Simulation summary

When LiBiSSe (R3m) is calculated with r²SCAN (remark: without LO-TO splitting), the highest zone-center phonon frequency is 250 cm-1.
We ran GGA-PBEsol on tetragonal AuPd2Sn (I-4m2) and found that its resistivity times mean free path, ρλ (in the basal plane) is 12.05 10⁻¹⁶ Ω m² and its resistivity times mean free path, ρλ (along c) is 9.003 10⁻¹⁶ Ω m².
When tetragonal Li2TlI3 (P-4m2) is calculated with GGA-PBEsol, the lowest optical phonon at the zone centre (negative if imaginary) is 20.11 cm⁻¹, the mean electronic relative permittivity is 4.464 and the long-wavelength refractive index (mean over directions) is 2.113.
We ran GGA-PBEsol on rhombohedral CsKAuCl (R3m) and found that its static dielectric constant is 6.
We ran PET-OMat-S (machine-learned potential) on orthorhombic Ag2GeS2Te (Imm2) and found that its lowest optical phonon at the zone centre (negative if imaginary) is 39.20 cm⁻¹, its mean lattice thermal conductivity at 300 K is 0.614 W/(m K) and its mean lattice thermal conductivity at 300 K with a single isotope of each element is 0.616 W/(m K).
We ran GGA-PBEsol on monoclinic InGa2As2Sb (Cm) and found that its formation energy is -0.2 eV/atom.
We ran GGA-PBEsol on monoclinic ScNbO4 (scandium niobate) (C2/m) and found that its static dielectric constant is 22.
When trigonal BaSrCa2O2Te2 (P3m1) (under biaxial strain of +3.6% in the (0001) plane) is calculated with GGA-PBEsol, the volume is 29 Å³/atom.
We ran vdW-DF2 on tetragonal CuZn2WAs4 (I-42m) and found that its density of states within about 0.2 eV of the Fermi level is 0.576 states/eV per atom.
We ran GGA-PBEsol on rhombohedral BiFeB2O6 (R-3) (remark: not the ground state) and found that its lowest optical phonon at the zone centre (negative if imaginary) is 112.5 cm⁻¹.
We ran GGA-PBEsol on trigonal CsPbInCl6 (P312) (-2.4% uniaxial deformation along [11-20]) and found that its energy relative to the unstrained cell is 0.552 meV/atom and its uniaxial stress, positive in tension is -0.195 GPa.
When cubic NiAlP (F-43m) is calculated with SG4, the bulk modulus is 151 GPa.
When tetragonal Zn3SSe2 (I-4m2) is calculated with mTASK, the computed band gap is 3.3 eV.
When Al4Si (I4/m) is calculated with HSE06, the computed band gap is 0.0 eV.
When rhombohedral RuCu5 (R32) is calculated with HSE06, the density of states within about 0.2 eV of the Fermi level is 0.474 states/eV per atom.
When hexagonal FePb (P6/mmm) is calculated with TM, the density of states within about 0.2 eV of the Fermi level is 0.569 states/eV per atom, the spin polarisation near the Fermi level is -11.48 % and the largest spin moment on one atom is 2.428 μB.